{"compound": "tetragonal SrHfO3", "space_group": "I4/mcm", "system": "(100) surface, 11.4 Å film", "method": "DFT (PBEsol)", "electron affinity [eV]": 2.17}